Simulation summary

PBEsol on HSE06 geometries gives a vacant Ga site adjacent to S substituting for As in zincblende GaAs (charge 0, spin 1, about Cs symmetry, nucleus: As with 3 Ga at 2.44 to 2.47 Å, 3.61 Å from the atom with the most spin) (remark: the ground state is unsure) an eQV_zz/h at the ⁷⁵As nucleus of 28.7 MHz and a net spin within the atom's Voronoi cell of 0.162 electrons.